Simulation summary

When palladium selenide (Pd43Se6) (#35) is calculated with r²SCAN+rVV10, the formation energy per atom is -0.07 eV/atom.
When GeSiS3 (#1) is calculated with r²SCAN+rVV10, the formation energy per atom is -0.53 eV/atom.
When Be2Si2C3 (P-4m2) is calculated with SCAN, the formation energy per atom is -0.22 eV/atom.
When Mg9In2O12 (C2/m) is calculated with DFT (r2SCAN), the formation energy per atom is -2.69 eV/atom.
We ran DFT (r2SCAN) on sodium lanthanum selenide (NaLaSe2) (#12) and found that its formation energy per atom is -1.99 eV/atom.
When Ba2PtSe (P63/mmc) is calculated with r²SCAN+rVV10, the formation energy per atom is -1.54 eV/atom.
When Ba2SF2 (P-3m1) is calculated with r²SCAN+rVV10, the formation energy per atom is -3.50 eV/atom.
We ran DFT (r2SCAN) on BiAlSiO5 (P21/c) and found that its formation energy per atom is -2.59 eV/atom.
When Cd3C2O6 (#2) is calculated with DFT (r2SCAN), the formation energy per atom is -1.26 eV/atom.
When In2CdGeN4 (#121) is calculated with r²SCAN+rVV10, the formation energy per atom is -0.15 eV/atom.
When nickel scandium oxide (Ni6ScO8) (#225) is calculated with DFT (r2SCAN), the formation energy per atom is -1.51 eV/atom.
When Cs2K2PdTe2Cl2 (Pbam) is calculated with r²SCAN+rVV10, the formation energy per atom is -1.54 eV/atom.